First-principles data

Crystal  Space group  System  Theory  Remark  E_surf [J m-2]
YB₂C (0 1 0)  Pbam  6.8 Å film  MS-PBEl  doubtful: it includes the strain energy of another functional's geometry  2.30
Ga2AlB2As5  Cm  (010) surface, 5.6 Å film  HSE06  -  0.80
Al₄HfZr₂C₆ (0001)  R3̄m  16.3 Å film  PET-OMAD-S (machine-learned potential)  -  1.18
Hf₃Si₂ (1 0 0)  P4/mbm  7.0 Å film  PBEsol  -  2.59
Mg₂Cu (0 1 0)  Fddd  8.9 Å film  EAM (force field)  -  0.65
Ag7Cu2  P-1  (100) surface, 4.8 Å film  HISS  doubtful: it includes the strain energy of another functional's geometry  1.05
Ti₄VGa₃ (1 0 0)  I4/mcm  10.0 Å film  PBEsol  -  2.32
Pd₃Ag₈ (0 0 1)  C2/m  9.8 Å film  PET-OMat-S (machine-learned potential)  -  1.12
HfTa₂NbC₄ (112̄0)  R3m  7.9 Å film  HISS  doubtful: it includes the strain energy of another functional's geometry  3.79
LaAlSi2  P-3m1  (11-20) surface, 10.4 Å film  HSE06  doubtful: it includes the strain energy of another functional's geometry  0.95
Cd₃S₂Te (0 1 0)  Imm2  19.3 Å film  PBEsol  -  0.43
ScHfIr₂ (1 1 0)  P4/mmm  6.6 Å film  r2SCAN  -  1.99
Rh₂In₉ (0 0 1)  P2₁/c  4.8 Å film  PBEsol  -  0.95
Nb₃W₂Mo (1 1 0)  P4mm  6.8 Å film  PET-OMAD-S (machine-learned potential)  -  2.80
MgNi4As2  P42/mnm  (001) surface, 9.1 Å film  HSE06  doubtful: it includes the strain energy of another functional's geometry  1.49
Mg₅In₂Sn₂ (0 0 1)  C2/m  12.4 Å film  HSE06  doubtful: it includes the strain energy of another functional's geometry  0.58
GaAlNAs  P2221  (110) surface, 3.6 Å film  HSE06  doubtful: it includes the strain energy of another functional's geometry  0.14
Zr₂CrN₃ (0 0 1)  Immm  9.3 Å film  PBEsol  -  2.80
thallium nickelate (0 0 1)  Pnma  5.2 Å film  PBEsol  -  0.89
InAlO₃ (1 0 0)  Pnma  10.5 Å film  rSCAN  doubtful: it includes the strain energy of another functional's geometry  1.63
Cu₄Al (1 0 0)  I4/m  8.6 Å film  r2SCAN  -  1.84
MnNi₂Al₃ (1 1 0)  P4/mmm  7.9 Å film  optPBE-vdW  doubtful: it includes the strain energy of another functional's geometry  1.71
Ta₅Pt (0 1 0)  Cmmm  13.5 Å film  HSE06  doubtful: it includes the strain energy of another functional's geometry  3.18
Au₂Ag₃ (0001)  R3̄m  11.8 Å film  PET-MAD-S 1.6 (machine-learned potential)  -  1.02